Simulation summary

According to r2SCAN with HSE06's shift, amorphous Ge40S33Te27 (remark: a learned potential made the glass) has an index of refraction (n) for 1550 nm light of 3.158.
At the r2SCAN with HSE06's shift level, amorphous As$_{5}$Se$_{95}$ (remark: a learned potential made the glass) shows an index of refraction (n) for 1550 nm light of 2.645.
At the r2SCAN with HSE06's shift level, amorphous As$_{9}$Ge$_{16}$Si$_{9}$Te$_{66}$ (remark: a learned potential made the glass) shows an index of refraction (n) for 1550 nm light of 3.958.
According to r2SCAN with HSE06's shift, amorphous Ge$_{16}$Sb$_{10}$Si$_{23}$Te$_{51}$ (remark: a learned potential made the glass) has an index of refraction (n) for 1550 nm light of 3.805.
At the r2SCAN with HSE06's shift level, amorphous As22Sn15Ge13Se50 (remark: a learned potential made the glass) shows an index of refraction (n) for 1550 nm light of 3.252.
According to r2SCAN with HSE06's shift, amorphous Ag$_{22}$Ga$_{20}$Se$_{58}$ (remark: a learned potential made the glass) has an index of refraction (n) for 1550 nm light of 3.003.
At the r2SCAN with HSE06's shift level, amorphous Si37Te63 (remark: a learned potential made the glass) shows an index of refraction (n) for 1550 nm light of 3.007.
At the r2SCAN with HSE06's shift level, amorphous Si38Se62 (remark: a learned potential made the glass) shows an index of refraction (n) for 1550 nm light of 2.162.
According to r2SCAN with HSE06's shift, amorphous Sb$_{0.5}$S$_{0.5}$ (remark: a learned potential made the glass) has an index of refraction (n) for 1550 nm light of 3.255.
At the r2SCAN with HSE06's shift level, amorphous Ge$_{0.5}$Se$_{0.3}$S$_{0.2}$ (remark: a learned potential made the glass) shows an index of refraction (n) for 1550 nm light of 3.498.
According to r2SCAN with HSE06's shift, amorphous As$_{10}$Ge$_{24}$Se$_{24}$Te$_{42}$ (remark: a learned potential made the glass) has an index of refraction (n) for 1550 nm light of 3.450.
At the r2SCAN with HSE06's shift level, amorphous Sb$_{12}$Te$_{88}$ (remark: a learned potential made the glass) shows an index of refraction (n) for 1550 nm light of 5.353.